Calculated properties

When HfCuIn (P63mc) is calculated with optB88-vdW, the lowest optical-branch frequency at the BZ center (negative for an imaginary mode) is 95.76 cm^-1.